Computed values

Task: estimate the r2SCAN+U result for monoclinic Ba₂FeScO₅ [P2₁/m] (600 K).
Answer: ω at 50% κ_ph accumulation 53 cm-1 and ω at 90% κ_ph accumulation 312 cm-1

Task: estimate the r²SCAN result for tetragonal Zn₃P₂S₈ [P4̄n2] (300 K).
Answer: ω at 50% κ_ph accumulation 40 cm-1 and ω at 90% κ_ph accumulation 70 cm-1

Q: What does r²SCAN give for monoclinic TbMoO₄Cl [C2/m] (300 K)?
A: The ω at 50% κ_ph accumulation is 44 cm-1 and the ω at 90% κ_ph accumulation is 194 cm-1.

Q: What does r2SCAN+U give for Ca3CoScO6 [R-3c] (at 300 K)?
A: The ω at 50% κ_ph accumulation is 116 cm-1 and the ω at 90% κ_ph accumulation is 326 cm-1.

Q: What does r2SCAN+rVV10 give for CsSmCdTe3 [Cmcm] (at 300 K)?
A: The ω at 50% κ_ph accumulation is 31 cm-1 and the ω at 90% κ_ph accumulation is 79 cm-1.

Task: estimate the r²SCAN result for tetragonal Hf₂TiO₆ [P4₂/mnm] (300 K).
Answer: ω at 50% κ_ph accumulation 70 cm-1 and ω at 90% κ_ph accumulation 231 cm-1

Task: estimate the r²SCAN result for GaAl7N8 [Cm] (at 300 K).
Answer: ω at 50% κ_ph accumulation 106 cm-1 and ω at 90% κ_ph accumulation 307 cm-1

Task: estimate the r²SCAN result for tetragonal BaPr₂PdO₅ [P4/mbm] (300 K).
Answer: ω at 50% κ_ph accumulation 62 cm-1 and ω at 90% κ_ph accumulation 275 cm-1

Q: What does r²SCAN give for rock-salt KH (300 K)?
A: The ω at 50% κ_ph accumulation is 79 cm-1 and the ω at 90% κ_ph accumulation is 115 cm-1.

Task: estimate the r²SCAN result for orthorhombic MgZn₂CrN₄ [Pmn2₁] (300 K).
Answer: ω at 50% κ_ph accumulation 61 cm-1 and ω at 90% κ_ph accumulation 115 cm-1

Q: What does r²SCAN give for rhombohedral MgCdS₂ [R3m] (300 K)?
A: The ω at 50% κ_ph accumulation is 48 cm-1 and the ω at 90% κ_ph accumulation is 141 cm-1.

Q: What does r2SCAN+U give for tetragonal ZnMn₂O₄ [I4₁/amd] (600 K)?
A: The ω at 50% κ_ph accumulation is 75 cm-1 and the ω at 90% κ_ph accumulation is 263 cm-1.